Calculated properties

MgCdZn2S4 [I-4]; HSE06; calculated direct band gap: 3.27 eV
rhombohedral Y₃O₃SeF [R-3m]; r²SCAN+rVV10; calculated band-gap energy: 2.61 eV
Ca27SnC27Se8 [P-6m2]; B3LYP (remark: the magnetic order is undecided); site magnetic moment (max.): 0.65 μB; net magnetization: 0.02 T
trigonal Cu₃NiTe₈ (copper nickel telluride) [P-3m1]; r²SCAN+rVV10; cell volume per atom: 23.0 Å^3/atom